First-principles data

Hf2PSe (space group R3m) by HSE12 -> near-Fermi-level density of states (DOS, window half-width ≈ 0.4 eV) 0.450 states/eV per atom
Cu3VS4 (space group I-42m), neutral V vacancy, 32-atom cell, from the pure elements by DFT (PBEsol) -> energy of formation 4.85 eV
post-perovskite IrCaO₃, point defect S_O (4-fold site), substituted fraction x = 1/18 by DFT (r2SCAN) -> ΔE_sub 3.26 eV
orthorhombic BaH₂TeO₂F₄(100) surface (space group Pmn2₁, No. 31), d_slab = 12.3 Å by HISS -> valence band maximum below the vacuum level 8.40 eV
orthorhombic Ga₃In₃As₂Sb₄ (space group C222, No. 21) by DFT-LDA -> near-Fermi-level density of states (DOS, window half-width ≈ 0.4 eV) 0.414 states/eV per atom
tetragonal AgCsCl₃ (space group I4/mmm, No. 139), neutral point defect Cᵢ, 40 atoms per supercell, pure elements as reference by DFT (r2SCAN) -> energy of formation 3.27 eV
MnIrCoAl (space group F-43m), (110) surface, 4.1 Å film by DFT (r2SCAN) (remark: doubtful) -> magnetization M 1.59 μB per atom
GdSi, (010)-oriented film, ca. 8 Å thick, outermost gadolinium exchanged for lanthanum by HISS -> near-Fermi-level density of states (DOS, window half-width ≈ 0.2 eV) 0.308 states/eV per atom, spin polarization ratio near the Fermi energy 28.83 %, largest local magnetic moment (spin contribution) 7.353 μ_B
monoclinic AlAu₈ (space group C2/m, No. 12) by DFT (PBEsol) -> formation energy from the elements -0.12 eV atom⁻¹
monoclinic Al₅Cu₃Ag₂ (space group Cm, No. 8), point defect Pt_Ag (12-fold site), doped with 25% platinum by DFT (r2SCAN) -> near-Fermi-level density of states (DOS, window half-width ≈ 0.4 eV) 0.229 states/eV per atom
monoclinic AlCaSiN₃ (space group P2₁, No. 4), neutral point defect Heᵢ, 36-atom supercell by GW (G₀W₀@r²SCAN) -> computed largest eigenvalue gap in the neighborhood of the Fermi level 5.314 eV, computed energy gap between occupied and unoccupied states 5.314 eV [experiment: undoped AlCaSiN3 (Cmc21): optical gap = 5.3 eV (powder, absorption edge, approximate, diffuse reflection)]
hexagonal PtRu₅(112̄0) surface (space group P6̄m2, No. 187), d_slab = 6.8 Å by DFT (PBEsol) -> computed band-gap energy 0.00 eV
ZrO2 (space group C2/m), (110) surface, 9.0 Å film by HISS+SOC -> valence band maximum below the vacuum level 8.73 eV
monoclinic Sr₂SbSnP (space group P2₁/m, No. 11) by DFT (PBEsol) -> incompressibility 34 GPa
monoclinic KAsF₆(010) surface (space group C2/m, No. 12), d_slab = 11.5 Å by HISS -> computed smallest valence-to-conduction band gap at the same k-point 9.681 eV
tetragonal RuYSi (space group P4/nmm, No. 129), neutral point defect Ruᵢ, 24 atoms per supercell, pure elements as reference by MACE-MPA-0 (machine-learned potential) -> energy of formation 1.07 eV